Simulation summary

[ωB97M-V//r2SCAN+rVV10] (100) surface of HfF₄ with one extra HfF₄ unit, reaction Hf(py)2* + 4 F* → HfF4(py)2(g) (py = pyridine) at the added Hf atom (originally bonded to 6 F), 1.52 nm² supercell (remark: not checked against measurements): desorption energy of the etch product = 3.33 eV
[r2SCAN+rVV10] fivefold site of ScF₃(100), reaction ScBr2* + F* → Sc vacancy + ScFBr2(g) at a top Sc atom (originally bonded to 5 F), 1.62 nm² supercell (remark: not checked against measurements; a state may be metastable; the vacancy's form may be peculiar to r2SCAN+rVV10): desorption energy of the etch product = 5.59 eV
[HSE06-D3(BJ)//r2SCAN+rVV10] α-AlF3(01-12) with one added AlF3 unit, reaction AlBr2* + F* → AlFBr2(g) at the added Al atom (originally bonded to 5 F), 1.92 nm² cell (remark: not checked against measurements; a state may be metastable): desorption energy of the etch product = 2.89 eV
[HSE06-D3(BJ)//r2SCAN+rVV10] pristine bixbyite In₂O₃(111) surface, reaction InCl3(CO)* + 3 H* (on O) → In vacancy holding 3 H + InCl3(CO)(g) at a top In atom (originally bonded to 5 O), 1.78 nm² supercell (remark: not checked against measurements; a state may be metastable; the last uptake includes an O atom's return to its site): desorption energy of the etch product = 2.61 eV
[rev-vdW-DF2//r2SCAN+rVV10] fluorinated α-Al₂O₃(0001) with 15.3×10¹⁴ F/cm², reaction Al(CH3CN)* + 3 F* → Al vacancy + AlF3(CH3CN)(g) at a top Al atom (originally bonded to 3 O and 3 F), 1.37 nm² supercell (remark: not checked against measurements; a state may be metastable): desorption energy of the etch product = 1.79 eV
[RPBE//r2SCAN+rVV10] fluorinated (1̄11) surface of monoclinic HfO₂ with 18.3 F atoms per nm², reaction Hf(HCOO)2* + 2 F* → Hf vacancy + HfF2(HCOO)2(g) at a top Hf atom (originally bonded to already come out onto the surface, 6.3 Å from its site, and has 6 F), 1.31 nm² cell of a rebuilt version of the surface (remark: not checked against measurements; the surface has many rebuilt forms, and lower ones may exist; the surface is metastable, as it has a lower form): desorption energy of the etch product = 0.96 eV
[HSE06-D3(BJ)//r2SCAN+rVV10] NiCl₂ (101̄4), reaction Ni(OiPr)* + Cl* → Ni vacancy + NiCl(OiPr)(g) at a top Ni atom (originally bonded to 5 Cl), 1.44 nm² supercell (remark: not checked against measurements): desorption energy of the etch product = 3.32 eV
[ωB97M-V//r2SCAN+rVV10] F-terminated β-Ga₂O₃(010) (11.6 F/nm²), reaction GaI3* → Ga vacancy + GaI3(g) at a top Ga atom (originally bonded to 3 F and 2 O), 1.37 nm² supercell (remark: not checked against measurements; a state may be metastable; the surface is metastable, as it has a lower form): desorption energy of the etch product = 3.58 eV